Computed values

At the PBE level, the (110) surface of HfReS2Te2 (Imm2) (10.5 Å film) shows a mean distance to the nearest neighbour of 2.519 Å, a distance between the film's outermost nuclei of 9.943 Å and a shortest distance between two atoms of 2.342 Å.

At the PBEsol level, the (11-20) facet of K$_4$HgP$_2$ (R-3m) (11.2 Å film) shows a mean distance to the nearest neighbour of 2.831 Å, a distance between the film's outermost nuclei of 8.527 Å and a shortest distance between two atoms of 2.386 Å.

At the rev-vdW-DF2 level, a sheet of r-BN (R3m) (2 layers) shows a mean distance to the nearest neighbour of 1.449 Å, a height between the outermost atoms of 3.283 Å and a mean spacing of the layers of 3.282 Å.

At the PBEsol level, the (001) facet of rock-salt barium oxide (Fm-3m) (8.4 Å film) shows a mean distance to the nearest neighbour of 2.684 Å, a distance between the film's outermost nuclei of 5.461 Å and a shortest distance between two atoms of 2.637 Å.

At the PBE level, the (100) surface of Mo3B2 (P4/mbm) (12.0 Å film) shows a mean distance to the nearest neighbour of 2.137 Å, a distance between the film's outermost nuclei of 10.68 Å and a shortest distance between two atoms of 1.796 Å.

According to PBEsol, the (010) facet of RuRhCoAl$_3$ (Amm2) (8.3 Å film) has a mean distance to the nearest neighbour of 2.496 Å, a distance between the film's outermost nuclei of 6.338 Å and a shortest distance between two atoms of 2.461 Å.

According to PBE, the (110) surface of MoB4 (Immm) (10.2 Å film) has a mean distance to the nearest neighbour of 1.833 Å, a distance between the film's outermost nuclei of 8.223 Å and a shortest distance between two atoms of 1.677 Å.

According to PBEsol, the (110) facet of L10 PdAu (P4/mmm) (8.0 Å film) has a mean distance to the nearest neighbour of 2.779 Å, a distance between the film's outermost nuclei of 5.999 Å and a shortest distance between two atoms of 2.767 Å.

According to PBE, the (001) facet of rock-salt niobium monocarbide (9.0 Å film) has a mean distance to the nearest neighbour of 2.145 Å, a distance between the film's outermost nuclei of 6.801 Å and a shortest distance between two atoms of 2.049 Å.

According to PBEsol, a (100) thin film of lithium vanadium oxyfluoride (Li$_2$VO$_2$F) (about 9 Å thick (on the ordered crystal's own axes), with Ni for the outermost V) has a mean distance to the nearest neighbour of 1.816 Å, a height between the outermost atoms of 9.514 Å and a distance from a replaced site to the nearest atom of the rest of the film of 1.745 Å.

According to PBEsol, the (010) facet of Al$_5$InN$_6$ (C2/m) (13.3 Å film) has a mean distance to the nearest neighbour of 1.984 Å, a distance between the film's outermost nuclei of 11.90 Å and a shortest distance between two atoms of 1.946 Å.

According to r2SCAN, the (111) facet of vacancy-ordered double perovskite cesium tellurium chloride (6.0 Å film) has a mean distance to the nearest neighbour of 2.791 Å, a distance between the film's outermost nuclei of 2.920 Å and a shortest distance between two atoms of 2.561 Å.

According to PBE, the (001) surface of TaAsP (P2/m) (12.0 Å film) has a mean distance to the nearest neighbour of 2.499 Å, a distance between the film's outermost nuclei of 10.30 Å and a shortest distance between two atoms of 2.249 Å.

At the PBE+D3(BJ) level, a 2D sheet of NbSTe (R3m) (1 layer) shows a mean distance to the nearest neighbour of 2.578 Å, a height between the outermost atoms of 3.388 Å and a lattice constant a of 3.482 Å.

At the PBEsol level, a (001) thin film of nickel monosilicide (NiSi) (about 11 Å thick, with Co for the outermost Ni) shows a mean distance to the nearest neighbour of 2.246 Å, a height between the outermost atoms of 9.305 Å and a distance from a replaced site to the nearest atom of the rest of the film of 2.213 Å.

According to r2SCAN, the (010) surface of In3Al2P2As3 (Cm) (8.3 Å film) has a mean distance to the nearest neighbour of 2.433 Å, a distance between the film's outermost nuclei of 6.954 Å and a shortest distance between two atoms of 2.317 Å.

According to PBEsol, a (0001) film of ScCd3 (about 10 Å thick, with Zn for the outermost Cd) has a mean distance to the nearest neighbour of 2.810 Å, a height between the outermost atoms of 7.013 Å and a distance from a replaced site to the nearest atom of the rest of the film of 2.881 Å.

At the PBEsol level, the (010) facet of HfZrCN (P2$_1$/m) (8.1 Å film) shows a mean distance to the nearest neighbour of 2.183 Å, a distance between the film's outermost nuclei of 6.455 Å and a shortest distance between two atoms of 2.117 Å.

At the PBEsol level, the (110) surface of B2 YRh (Pm-3m) (12.0 Å film) shows a mean distance to the nearest neighbour of 2.867 Å, a distance between the film's outermost nuclei of 9.730 Å and a shortest distance between two atoms of 2.766 Å.

At the PBEsol level, the (11-20) facet of In$_2$AlAsSb$_2$ (P3m1) (6.6 Å film) shows a mean distance to the nearest neighbour of 2.651 Å, a distance between the film's outermost nuclei of 5.220 Å and a shortest distance between two atoms of 2.470 Å.

At the PBEsol level, the (110) facet of HfTiN$_2$ (P4/mmm) (4.4 Å film) shows a mean distance to the nearest neighbour of 2.112 Å, a distance between the film's outermost nuclei of 2.317 Å and a shortest distance between two atoms of 2.094 Å.

At the PBEsol level, a (10-10) film of TaNbC2 (about 8 Å thick, with Si for the outermost C) shows a mean distance to the nearest neighbour of 2.255 Å, a height between the outermost atoms of 8.399 Å and a distance from a replaced site to the nearest atom of the rest of the film of 2.624 Å.

According to PBE+D3(BJ), a sheet of BiSb3Te6 (Pm) (1 layer) has a mean distance to the nearest neighbour of 3.020 Å, a height between the outermost atoms of 7.475 Å, a lattice constant a of 4.261 Å and a lattice constant b of 7.401 Å.

At the r2SCAN level, the (10-10) facet of C14 YOs$_2$ (P6$_3$/mmc) (4.5 Å film) shows a mean distance to the nearest neighbour of 2.652 Å, a distance between the film's outermost nuclei of 3.308 Å and a shortest distance between two atoms of 2.320 Å.